Relaxed structures from a DFT study of a regular Si atom (as a self-trapping site) near the interface of SiO2 on Si(110)

They can include metastable forms and reference structures, such as a clean host or a free molecule. Learned potentials proposed many of the starting structures, and made any amorphous part.

A periodic cell (H6O73Si152, charge -1, net moment 1 μB), relaxed in r2SCAN:
231
Lattice="10.8886 0 0 0 11.5491 0 -0.1241 0.8352 31.0585" pbc="T T T"
Si 1.539 4.122 0.541
Si 1.52 0.342 0.621
Si 7.948 2.187 0.635
Si 7.984 6.111 0.644
Si 2.886 6.071 0.69
Si 1.458 7.924 0.685
Si 2.747 9.896 0.714
Si 6.649 0.239 0.845
Si 2.925 2.227 0.774
Si 8.089 9.954 0.817
Si 6.695 4.163 0.855
Si 6.71 8.063 0.865
Si 9.524 2.23 2.44
Si 0.05 4.145 2.439
Si 0.034 0.327 2.498
Si 9.542 6.071 2.455
Si 0.017 7.988 2.56
Si 9.563 9.939 2.628
Si 4.092 6.07 2.706
Si 4.016 9.914 2.701
Si 5.368 0.28 2.772
Si 4.073 2.238 2.795
Si 5.423 4.149 2.789
Si 5.405 8.023 2.781
Si 1.315 0.31 4.511
Si 8.202 2.221 4.454
Si 1.308 4.154 4.479
Si 8.206 6.068 4.46
Si 1.318 7.992 4.539
Si 6.836 0.298 4.586
Si 2.656 2.233 4.622
Si 6.856 4.147 4.607
Si 2.672 6.07 4.562
Si 6.847 7.997 4.607
Si 2.655 9.924 4.585
Si 8.197 9.926 4.56
Si 9.513 2.217 6.422
Si -0.026 4.144 6.426
Si 9.511 6.071 6.431
Si -0.021 0.292 6.455
Si 5.434 0.29 6.485
Si 4.069 2.221 6.501
Si 5.444 4.137 6.492
Si 4.07 6.059 6.467
Si -0.021 7.987 6.474
Si 5.435 7.983 6.494
Si 4.068 9.915 6.479
Si 9.519 9.918 6.496
Si 8.14 2.203 8.349
Si 1.35 0.279 8.382
Si 6.78 0.281 8.409
Si 2.704 2.204 8.408
Si 1.343 4.131 8.358
Si 6.785 4.131 8.414
Si 2.708 6.05 8.385
Si 8.136 6.056 8.355
Si 1.352 7.978 8.393
Si 6.777 7.98 8.424
Si 2.71 9.901 8.404
Si 8.136 9.902 8.399
Si 4.052 2.194 10.332
Si 9.501 2.191 10.274
Si -0.035 4.119 10.272
Si 5.412 4.116 10.326
Si 4.058 6.045 10.315
Si 9.499 6.049 10.277
Si -0.023 7.965 10.312
Si 5.413 7.968 10.346
Si 4.053 9.892 10.343
Si 9.505 9.888 10.312
Si -0.03 11.812 10.296
Si 5.409 11.815 10.321
Si 2.668 2.178 12.229
Si 8.131 2.174 12.191
Si 1.319 4.114 12.203
Si 6.777 4.108 12.239
Si 2.686 6.032 12.224
Si 8.133 6.034 12.198
Si 8.144 9.874 12.231
Si 1.318 11.798 12.234
Si 6.777 11.795 12.232
Si 1.322 7.958 12.256
Si 6.772 7.965 12.275
Si 2.685 9.878 12.267
Si 4.052 2.153 14.126
Si 9.503 2.164 14.095
Si -0.045 4.095 14.121
Si 5.392 4.082 14.148
Si 4.064 6.037 14.132
Si 9.482 6.031 14.119
Si 5.401 11.79 14.143
Si -0.041 7.947 14.187
Si 5.395 7.963 14.205
Si 4.019 9.875 14.221
Si 9.48 9.863 14.17
Si -0.042 11.785 14.16
Si 8.188 2.167 16.024
Si 1.435 4.072 15.956
Si 2.694 6.031 16.028
Si 8.052 6.019 15.983
Si 2.749 2.13 16.065
Si 6.761 4.061 16.058
Si 8.057 9.873 16.051
Si 1.301 11.815 16.104
Si 6.761 11.822 16.057
Si 1.28 7.936 16.154
Si 6.683 7.956 16.189
Si 2.65 9.866 16.172
Si 9.478 5.909 17.805
Si 9.609 2.298 17.926
Si 0.15 4.161 17.855
Si 4.095 2.149 18.011
Si 5.432 4.077 18.013
Si 4.008 5.954 17.967
Si 10.66 7.932 18.003
Si 9.397 9.933 17.953
Si -0.07 11.792 18.037
Si 5.436 11.766 17.999
Si 5.264 7.909 18.153
Si 3.969 9.945 18.16
O 8.568 2.73 19.141
O 8.566 5.488 19.128
H 3.193 2.153 19.204
O 0.972 4.309 19.3
O 3.071 5.918 19.324
O 6.407 11.684 19.334
O 6.345 4.102 19.402
O 8.517 10.063 19.355
O 0.835 11.583 19.405
O 6.075 7.646 19.591
O 3.108 10.256 19.552
Si 7.933 4.112 19.707
Si 1.875 5.306 20.208
Si 0.257 7.9 20.287
Si 7.417 10.826 20.251
Si 1.744 10.636 20.355
O 1.007 6.54 20.793
O 1.034 9.245 20.768
H 9.821 7.923 20.937
Si 6.094 8.165 21.114
O 6.649 9.685 21.11
O 8.276 4.105 21.265
O 8.079 11.869 21.298
O 2.474 4.492 21.461
O 1.94 11.445 21.737
O 4.613 8.206 21.787
O 6.963 7.186 22.095
O 3.092 2.086 22.375
O 4.94 3.974 22.354
Si 3.345 3.677 22.519
Si 8.724 4.591 22.717
Si 7.695 0.825 22.784
O 6.602 2.008 22.781
O 9.182 6.152 22.79
Si 2.075 0.963 22.938
O 9.966 3.715 23.238
Si 8.095 7.261 23.269
O 0.702 1.679 23.421
Si 6.079 3.411 23.375
Si 4.439 8.329 23.392
O 8.409 8.856 23.43
O 9.024 1.274 23.561
O 7.365 4.371 23.596
O 7.011 11.161 23.572
O 3.195 9.267 23.768
Si 10.207 2.286 23.964
O 4.123 6.855 24.006
O 5.813 8.92 24.033
O 2.93 4.048 24.053
Si 7.225 9.704 24.188
O 2.674 11.765 24.249
H 0.36 9.195 24.648
O 0.778 10.058 24.628
O 5.341 3.27 24.822
O 7.834 6.845 24.837
Si 2.378 10.254 24.76
Si 3.893 3.794 25.341
Si 3.614 6.696 25.54
O 10.127 2.535 25.572
O 2.011 6.967 25.635
O 7.607 9.911 25.746
O 10.299 7.176 25.91
O 9.096 4.893 26.127
O 3.999 5.227 26.099
Si 8.822 6.487 26.075
H 6.717 0.706 26.269
O 3.264 2.675 26.303
O 2.867 10.017 26.291
O 4.377 7.842 26.374
Si 9.476 3.444 26.745
Si 0.814 7.041 26.719
Si 6.792 10.885 26.773
O 5.318 10.284 26.942
Si 4.083 9.28 27.064
O 8.136 2.813 27.409
O 8.148 7.055 27.425
O 1.383 1.307 27.581
Si 2.66 2.278 27.736
O 0.882 5.75 27.659
O 1.029 8.301 27.692
O 10.491 3.581 28.002
O 7.495 10.861 28.227
O 9.876 12.028 28.348
O 2.191 3.632 28.498
O 9.704 9.426 28.505
O 3.755 1.488 28.63
Si 0.807 4.464 28.612
O 3.874 8.916 28.628
O 7.387 4.971 28.7
O 5.935 2.857 28.849
Si 7.458 3.372 28.775
Si 7.428 6.57 28.785
Si 0.552 12.126 28.758
O 5.92 7.163 28.859
Si 0.377 9.183 28.864
O 1.128 10.618 28.92
Si 8.945 10.807 28.89
Si 4.776 8.015 29.639
Si 4.818 2.071 29.702
O 8.313 2.935 30.092
O 8.309 7.003 30.085
O 0.685 1.341 30.18
O 0.575 4.883 30.155
O 0.497 8.516 30.326
O 3.776 7.018 30.432
O 8.863 10.899 30.493
O 5.549 0.912 30.555
O 5.536 9.018 30.646
H 3.557 10.732 30.623
O 4.018 3.057 30.702
H 5.614 5.057 30.779

A periodic cell (H6O73Si152, charge -1, net moment 1 μB), relaxed in HSE06:
231
Lattice="10.8886 0 0 0 11.5491 0 -0.1241 0.8352 31.0585" pbc="T T T"
Si 1.515 4.073 0.558
Si 1.498 0.292 0.653
Si 7.915 2.141 0.661
Si 2.856 6.025 0.702
Si 7.944 6.06 0.666
Si 1.427 7.877 0.702
Si 2.716 9.843 0.749
Si 2.899 2.177 0.8
Si 8.049 9.907 0.829
Si 6.61 0.193 0.858
Si 6.659 4.111 0.88
Si 6.671 8.012 0.884
Si -0.003 0.27 2.517
Si 9.491 2.174 2.459
Si 0.016 4.089 2.451
Si 9.505 6.012 2.469
Si 10.866 7.93 2.571
Si 9.527 9.882 2.636
Si 4.057 6.014 2.718
Si 3.983 9.857 2.729
Si 5.333 0.223 2.789
Si 4.044 2.182 2.815
Si 5.388 4.095 2.811
Si 5.367 7.966 2.8
Si 1.282 0.256 4.522
Si 8.173 2.17 4.469
Si 1.276 4.101 4.486
Si 8.176 6.016 4.473
Si 1.286 7.938 4.545
Si 6.81 0.245 4.593
Si 2.621 2.18 4.636
Si 6.827 4.096 4.618
Si 2.639 6.017 4.574
Si 6.819 7.944 4.616
Si 2.62 9.87 4.606
Si 8.17 9.873 4.571
Si 9.494 2.178 6.427
Si 10.841 4.105 6.434
Si 9.491 6.031 6.434
Si 5.417 0.258 6.491
Si 10.846 0.254 6.466
Si 4.053 2.188 6.5
Si 5.424 4.106 6.503
Si 4.053 6.029 6.466
Si 10.847 7.947 6.483
Si 5.418 7.952 6.505
Si 4.052 9.883 6.483
Si 9.501 9.878 6.498
Si 1.339 4.119 8.35
Si 1.347 0.267 8.375
Si 6.775 0.268 8.403
Si 2.698 2.193 8.41
Si 8.132 2.19 8.357
Si 6.778 4.118 8.411
Si 2.703 6.038 8.39
Si 8.128 6.043 8.362
Si 1.348 7.965 8.388
Si 6.772 7.968 8.423
Si 2.706 9.889 8.412
Si 8.13 9.889 8.407
Si 5.422 0.277 10.323
Si 4.065 2.205 10.32
Si 9.515 2.203 10.264
Si -0.023 4.131 10.271
Si 5.422 4.127 10.326
Si 4.07 6.056 10.305
Si 9.513 6.061 10.267
Si -0.01 7.977 10.312
Si 4.069 9.902 10.334
Si 9.521 9.901 10.302
Si -0.015 11.825 10.297
Si 5.426 7.978 10.351
Si 2.692 2.214 12.223
Si 8.155 2.21 12.185
Si 6.804 4.145 12.222
Si 1.346 4.151 12.189
Si 2.712 6.069 12.219
Si 8.16 6.07 12.192
Si 1.352 7.995 12.24
Si 8.173 9.911 12.225
Si 1.347 11.832 12.221
Si 6.806 11.829 12.22
Si 6.803 8.002 12.264
Si 2.713 9.914 12.261
Si 4.093 2.21 14.104
Si 9.545 2.217 14.076
Si -0.007 4.15 14.109
Si 5.43 4.141 14.131
Si 4.106 6.098 14.115
Si 9.523 6.087 14.101
Si -0.003 11.839 14.148
Si 5.439 11.847 14.132
Si -0.001 8.001 14.173
Si 5.439 8.022 14.197
Si 4.061 9.931 14.205
Si 9.521 9.916 14.155
Si 1.488 4.135 15.929
Si 2.797 2.192 16.043
Si 8.234 2.227 16.004
Si 6.815 4.123 16.022
Si 2.739 6.096 16.01
Si 8.095 6.084 15.963
Si 8.099 9.934 16.035
Si 6.806 11.883 16.038
Si 1.322 7.997 16.135
Si 1.349 11.877 16.081
Si 6.726 8.018 16.179
Si 2.691 9.926 16.153
Si 0.198 4.219 17.825
Si 9.523 5.961 17.778
Si 9.661 2.358 17.896
Si 4.056 5.998 17.943
Si 9.437 9.994 17.936
Si 4.151 2.209 17.979
Si 5.49 4.131 17.971
Si 10.694 7.989 17.976
Si 5.478 11.817 17.979
Si -0.024 11.85 18.012
Si 5.295 7.961 18.142
Si 4.004 10.003 18.139
O 8.632 2.785 19.119
O 8.624 5.533 19.105
H 3.254 2.228 19.172
O 1.014 4.362 19.269
O 3.139 5.922 19.308
O 8.558 10.125 19.335
O 6.435 11.715 19.32
O 6.403 4.151 19.354
O 0.876 11.644 19.38
O 3.144 10.324 19.527
O 6.084 7.686 19.587
Si 7.984 4.16 19.678
Si 1.924 5.343 20.183
Si 7.444 10.859 20.235
Si 0.303 7.94 20.255
Si 1.775 10.688 20.327
O 1.076 6.593 20.749
O 1.072 9.291 20.716
H 9.88 7.947 20.928
Si 6.119 8.197 21.11
O 6.686 9.708 21.085
O 8.296 4.147 21.241
O 8.086 11.897 21.297
O 2.487 4.522 21.448
O 1.938 11.469 21.725
O 4.644 8.24 21.793
O 6.986 7.217 22.09
O 4.932 3.962 22.345
O 3.06 2.107 22.361
Si 3.335 3.69 22.508
Si 8.716 4.6 22.707
Si 7.692 0.826 22.787
O 6.597 2.004 22.791
O 9.18 6.157 22.803
Si 2.058 0.979 22.933
O 9.941 3.709 23.238
Si 8.098 7.267 23.283
O 0.684 1.682 23.425
Si 6.067 3.408 23.369
Si 4.455 8.345 23.395
O 8.422 8.857 23.457
O 9.014 1.268 23.573
O 7.347 4.378 23.566
O 7.011 11.152 23.56
O 3.226 9.3 23.767
Si 10.19 2.286 23.969
O 2.925 4.053 24.042
O 4.099 6.876 23.998
O 5.832 8.909 24.047
Si 7.234 9.708 24.198
O 2.667 11.784 24.24
H 0.402 9.184 24.612
O 0.801 10.053 24.623
O 5.329 3.273 24.814
O 7.831 6.84 24.845
Si 2.395 10.272 24.757
Si 3.882 3.794 25.331
Si 3.591 6.696 25.529
O 10.105 2.535 25.575
O 1.988 6.949 25.641
O 7.607 9.933 25.751
O 10.279 7.137 25.943
O 9.05 4.871 26.141
O 3.991 5.23 26.079
Si 8.796 6.466 26.094
O 3.246 2.681 26.296
O 2.884 10.031 26.288
H 6.671 12.253 26.288
O 4.352 7.836 26.367
Si 0.801 7.022 26.735
Si 9.456 3.432 26.756
Si 6.781 10.883 26.787
O 5.327 10.251 26.973
Si 4.077 9.266 27.071
O 8.133 2.788 27.442
O 8.113 7.022 27.444
O 1.381 1.288 27.603
Si 2.654 2.268 27.731
O 0.89 5.749 27.692
O 1.011 8.293 27.692
O 10.485 3.584 27.996
O 7.501 10.864 28.228
O 9.88 12.006 28.387
O 2.182 3.617 28.494
O 9.696 9.411 28.527
O 3.758 1.482 28.612
Si 0.803 4.448 28.62
O 3.862 8.882 28.629
O 7.369 4.938 28.723
Si 7.45 3.343 28.806
Si 7.397 6.533 28.804
Si 0.557 12.099 28.78
O 5.93 2.829 28.888
O 5.886 7.114 28.875
Si 0.369 9.163 28.875
O 1.127 10.591 28.933
Si 8.938 10.789 28.91
Si 4.744 7.972 29.647
Si 4.798 2.042 29.715
O 8.296 2.91 30.126
O 8.267 6.963 30.11
O 0.692 1.299 30.205
O 0.569 4.838 30.167
O 0.49 8.488 30.33
O 3.735 6.986 30.44
O 8.821 10.859 30.509
O 5.513 0.875 30.568
O 3.979 3.005 30.718
O 5.506 8.962 30.661
H 3.53 10.678 30.662
H 5.579 5.001 30.803
